Simulation summary

crystal  symmetry  case  theory  remark  result  observed
CuSn2GeO4  Cm  -  DFT (LDA)  -  density of states within about 0.2 eV of the Fermi level 0.490 states/eV per atom; largest spin moment on one atom 0.006 μB  -
L12 LaPb3  Pm-3m  ε_biax = -1% in the (001) plane  r2SCAN+SOC  -  density of states within about 0.2 eV of the Fermi level 0.665 states/eV per atom; mean in-plane stress, positive in tension -0.576 GPa  -
CrFeCN  P3m1  -2.4% biaxial strain in the (0001) plane, other dimensions held  DFT (LDA)  -  density of states within about 0.2 eV of the Fermi level 0.633 states/eV per atom; mean Fermi velocity 2.448 10⁵ m/s; spin polarisation near the Fermi level -23.21 %; largest spin moment on one atom 1.282 μB  -
antifluorite Mg2Pb  -  (001) biaxial strain, ε_∥ = +1.5%, ε_⊥ = 0  DFT-PBEsol  doubtful: the k-mesh, or the interpolation on it, may be too coarse  density of states within about 0.2 eV of the Fermi level 0.121 states/eV per atom  -
ordered TiNiGe0.5Si1.5  Pm  ε_biax = +1% in the (001) plane  DFT-PBEsol  -  density of states within about 0.2 eV of the Fermi level 0.639 states/eV per atom  -
FeAu7  Im-3m  -  revPBE  -  density of states within about 0.2 eV of the Fermi level 0.820 states/eV per atom; spin polarisation near the Fermi level -54.73 %; largest spin moment on one atom 3.092 μB  -
Cd5Al3  Amm2  ε_biax = -0.5% in the (001) plane  optB86b-vdW  -  density of states within about 0.2 eV of the Fermi level 0.361 states/eV per atom  -
Zr3TiN4  Pmmm  -1.6% biaxial strain in the (010) plane  DFT (LDA)  -  density of states within about 0.2 eV of the Fermi level 0.364 states/eV per atom  -
FePtNi6  P4/mmm  +1.12% shear deformation between [100] and [001]  DFT-PBEsol  -  density of states within about 0.2 eV of the Fermi level 1.229 states/eV per atom; spin polarisation near the Fermi level -61.95 %; largest spin moment on one atom 2.802 μB; energy relative to the unstrained cell 0.601 meV/atom; shear stress 1.558 GPa  -
Pd3Bi2Te2  R-3m  -  DFT-PBEsol  -  density of states within about 0.2 eV of the Fermi level 0.408 states/eV per atom; shear modulus (Hill average) 30.87 GPa; Young's modulus (Hill average) 82.80 GPa; elastic constant C11 120.8 GPa; elastic constant C12 56.07 GPa; elastic constant C13 71.67 GPa  -
alpha-ZrSi  Pnma  +3% biaxial strain in the (001) plane  DFT-PBE  -  density of states within about 0.2 eV of the Fermi level 0.274 states/eV per atom; energy relative to the unstrained cell 27.51 meV/atom; mean in-plane stress, positive in tension 7.842 GPa  -
WZr3Si2Ge2  Pm  -  DFT-r2SCAN  -  density of states within about 0.2 eV of the Fermi level 0.478 states/eV per atom  -
PtCuAl  Imm2  -  LDA (VWN)  -  density of states within about 0.2 eV of the Fermi level 0.297 states/eV per atom; mean Fermi velocity 9.103 10⁵ m/s  -
Hf2Zr2NbC3N2  Imm2  -3% biaxial strain in the (100) plane  DFT-r2SCAN  -  density of states within about 0.2 eV of the Fermi level 0.233 states/eV per atom; energy relative to the unstrained cell 42.51 meV/atom; mean in-plane stress, positive in tension -19.63 GPa  -
Zr4Al2CN  P-3m1  -  DFT-r2SCAN  -  density of states within about 0.2 eV of the Fermi level 0.349 states/eV per atom  -
SnZr2CGe2  I-4m2  -4.5% biaxial strain in the (001) plane, other dimensions held  DFT-r2SCAN  -  density of states within about 0.2 eV of the Fermi level 0.372 states/eV per atom; energy relative to the unstrained cell 60.84 meV/atom; mean in-plane stress, positive in tension -9.975 GPa  -
cubic perovskite LiWO3  Pm-3m  -  DFT-r2SCAN  doubtful  density of states within about 0.2 eV of the Fermi level 0.193 states/eV per atom  -
Hf2ZrSe4Te2  C2/m  ε_biax = +2.4% in the (100) plane  PBE+D3(BJ)  doubtful  density of states within about 0.2 eV of the Fermi level 0.132 states/eV per atom  -
In2Cd  I4/mmm  -  PBE+D4  -  density of states within about 0.2 eV of the Fermi level 0.426 states/eV per atom  -
Ir2Pd  I4/mmm  -  SCAN  -  density of states within about 0.2 eV of the Fermi level 1.091 states/eV per atom; mean Fermi velocity 4.448 10⁵ m/s  -
ReSTe  P63mc  -  PBE+D3(BJ)  -  density of states within about 0.2 eV of the Fermi level 0.777 states/eV per atom; shear modulus (Hill average) 33.89 GPa; Young's modulus (Hill average) 85.15 GPa; elastic constant C11 144.1 GPa; elastic constant C12 27.90 GPa; elastic constant C13 34.28 GPa  -
Hf2CoNiSi2  R3m  +1% uniaxial strain along [0001], other dimensions held  DFT-PBEsol  -  density of states within about 0.2 eV of the Fermi level 1.225 states/eV per atom; spin polarisation near the Fermi level -20.28 %; largest spin moment on one atom 0.306 μB; energy relative to the unstrained cell 0.878 meV/atom; uniaxial stress, positive in tension 2.303 GPa  -
cubic Laves phase SrRh2  -  -  PBEsol+SOC  -  density of states within about 0.2 eV of the Fermi level 1.132 states/eV per atom  -
TiOCl  -  2D sheet, +2.4% in-plane biaxial strain  DFT-PBE  -  density of states within about 0.2 eV of the Fermi level 0.530 states/eV per atom  -
TiSnSe4  -  2D sheet, -1.5% in-plane biaxial strain  DFT-PBE  -  density of states within about 0.2 eV of the Fermi level 0.210 states/eV per atom; energy relative to the unstrained cell 4.500 meV/atom; mean in-plane stress, positive in tension -1.174 N/m  -
IrSn2  Fm-3m  under 2 GPa  optB88-vdW  -  density of states within about 0.2 eV of the Fermi level 0.463 states/eV per atom; mean Fermi velocity 7.224 10⁵ m/s  -
TaNb2CN2  Imm2  ε_biax = +3% in the (001) plane  DFT-PBE  -  density of states within about 0.2 eV of the Fermi level 0.343 states/eV per atom  -
V2CSi  R-3m  ε_biax = +2.25% in the (0001) plane  PW91  doubtful: the average over energy may be far from the value at the Fermi level itself, and can even change the other way  density of states within about 0.2 eV of the Fermi level 1.035 states/eV per atom  -
Sr2ZrNbO6  P4/mmm  -  DFT-PBE  -  density of states within about 0.2 eV of the Fermi level 0.215 states/eV per atom; shear modulus (Hill average) 81.62 GPa; Young's modulus (Hill average) 209.7 GPa; elastic constant C11 322.2 GPa; elastic constant C12 79.81 GPa; elastic constant C13 84.41 GPa  -
NbSSe  P-3m1  fixed MoSSe cell  DFT (LDA)  -  density of states within about 0.2 eV of the Fermi level 0.837 states/eV per atom  -
W3Ag  R-3m  -  LDA (VWN)  -  density of states within about 0.2 eV of the Fermi level 0.580 states/eV per atom; mean Fermi velocity 4.832 10⁵ m/s  -
rhombohedral BiFeO3  R3c  ε_biax = -1.5% in the (0001) plane  SCAN  not the ground state  density of states within about 0.2 eV of the Fermi level 0.460 states/eV per atom; spin polarisation near the Fermi level -16.07 %; largest spin moment on one atom 1.722 μB  unstrained BiFeO3 (R3c): ordered moment 3.75 μB (for Fe)